formula & symmetry & case & functional & result \\
\hline
monoclinic MoReS4 & C2/m & 2D form, 2-layer & LDA & density of states within about 0.2 eV of the Fermi level 0.456 states/eV per atom \\
SnS2 & Fd-3m & - & LDA & volume 22.3 Å³/atom \\